With r2SCAN + SOC, we obtain for electrons in the conduction band of HfNBr (space group #59) a maximum PF/τ at 300 K of 6.7 ×10¹⁰ W/(m K² s), a maximum PF/τ at 600 K of 13 ×10¹⁰ W/(m K² s) and a maximum PF/τ at 900 K of 18 ×10¹⁰ W/(m K² s).
With HSE06 + SOC, we obtain for electrons in Na2SiO3 (space group Cmc21) a Seebeck coefficient S at T = 300 K and doping concentration 1e+18 cm⁻³ of -398 μV/K, a Seebeck coefficient S at T = 300 K and doping concentration 1e+19 cm⁻³ of -208 μV/K and a Seebeck coefficient S at T = 300 K and doping concentration 1e+20 cm⁻³ of -66 μV/K.
Calculations on tetragonal TlSe with r2SCAN+rVV10 yield a √⟨u²⟩ per Cartesian component for Tl at 298 K of 0.193 Å and a √⟨u²⟩ per Cartesian component for Se at 298 K of 0.156 Å.
With r2SCAN+rVV10, we obtain for ordered SrBr1.6Cl0.4 (space group #85) a phonon cutoff frequency of 215 cm⁻¹, an average phonon frequency ⟨ω⟩ of 108 cm⁻¹, a T_D derived from the average phonon frequency of 208 K, a largest gap in the phonon spectrum of 0 cm⁻¹, a zero-point vibrational energy of 20.2 meV atom⁻¹ and a constant-volume specific heat capacity at 298 K of 0.317 kJ/(kg K).
Calculations on CuAsP (space group #14) with r²SCAN yield an electronic dielectric constant of 16.1, an ε_ionic of 0.40, a refractive index of 4.01, a birefringence of 0.225, a reflectance in the transparent region below the gap of 0.361 and an electronic part of the polarisability (α_el) of 10.6 Å³ per formula unit.
With r²SCAN, we obtain for MgUB2O7 (space group #57) a √⟨u²⟩ per Cartesian component for Mg at 0 K of 0.050 Å, a √⟨u²⟩ per Cartesian component for U at 0 K of 0.028 Å, a √⟨u²⟩ per Cartesian component for B at 0 K of 0.055 Å and a √⟨u²⟩ per Cartesian component for O at 0 K of 0.063 Å.
With r2SCAN + SOC, we obtain for rock-salt PbSe (space group #225) (remark: The undoped crystal's own electrons and holes change the coefficient by 10 μV/K or more up to 10¹⁸ per cm³ at 300 K, up to 10¹⁹ at 600 K and up to 10²⁰ at 900 K, and the second set's often at heavier doping and lower temperature too. Those values hang on the gap, and on giving electrons and holes the same relaxation time. r2SCAN usually makes a gap too narrow. HSE06 gives these bands a gap of 0.14 eV) a 300 K conductivity-to-relaxation-time ratio (undoped) of 0.30 ×10¹⁸ per Ω m s, a 600 K conductivity-to-relaxation-time ratio (undoped) of 1.4 ×10¹⁸ per Ω m s and a 900 K conductivity-to-relaxation-time ratio (undoped) of 3.6 ×10¹⁸ per Ω m s.
With r2SCAN+U, we obtain for LiFe(AsO4)(OH) (space group #2) an enthalpy of formation of -1.69 eV per atom.
With r²SCAN, we obtain for Li3AmSb2 (space group P-3m1) (at 300 K) a median mean free path (MFP) of heat-conducting phonons of 54 nm, a thermal-conductivity-weighted median phonon group velocity of 1.9 km s⁻¹ and a τ_median of heat-conducting phonons of 30 ps.
With r2SCAN + SOC, we obtain for Rb2PtC2 (space group P-3m1) (remark: The undoped crystal's own electrons and holes change the coefficient by 10 μV/K or more up to 10¹⁹ per cm³ at 900 K, and the second set's often at heavier doping and lower temperature too. Those values hang on the gap, and on giving electrons and holes the same relaxation time. r2SCAN usually makes a gap too narrow. HSE06 gives these bands a gap of 1.49 eV) a Seebeck coefficient S_a of the undoped material at 600 K of -877 μV/K, a Seebeck coefficient S_a of the undoped material at 900 K of -621 μV/K, a S_c (undoped, 600 K) of 53 μV/K and a S_c (undoped, 900 K) of 53 μV/K.
Calculations on ordered Ga0.5Al0.5N (space group #156) with r²SCAN yield an E_g (r2SCAN, 300 K) of 2.99 eV.
Calculations on SrSbO2Cl (space group #63) (calculated at 300 K) with r²SCAN yield a κ_L of 4.6 W/m·K, a phonon thermal conductivity of the isotopically pure crystal of 4.6 W/m·K, a lattice thermal conductivity at a grain size of 100 nm of 3.6 W/m·K, a phononic thermal diffusivity of 2.4 mm²/s, a constant-volume heat capacity of 1.89 MJ/(m³ K) and an anharmonic linewidth/frequency (heat-capacity-weighted, %) of 2.3.